Simulation summary

Cu2O(100) at a bridging OH coverage of 5.6 nm⁻² (a proxy for the native oxide on Cu) versus amorphous SiO2 at a surface OH coverage of 4.1 nm⁻², initial uptake of tetrakis(dimethylamido)titanium with no inhibitor, partial pressure of the precursor: 10 Pa / transition-state theory on r2SCAN+rVV10 (no better than guessing on published processes) (remark: this method missed its lab check on sticking probabilities; first steps on ideal surfaces, not a film's selectivity; one patch of a glass that a learned potential made; the slab has a lower form; this approach missed its lab check on selectivity; uptake on SiO2 may be too high) / log10 of the uptake rate on oxidised Cu over that on SiO2 (150 °C): 0.0 / log10 of the uptake rate on oxidised Cu over that on SiO2 (250 °C): 0.0 / log10 of the uptake rate on oxidised Cu over that on SiO2 (350 °C): 0.1